α-germanium telluride (R3m), Si_i defect; DFT-HSE06 (remark: a lower state may be missing; spin-orbit coupling matters here, and is left out; may be too deep; a charge may not be stable; this method missed its lab check); transition level above valence band (-1/-2): 0.49 eV; transition level below conduction band (-1/-2): 0.24 eV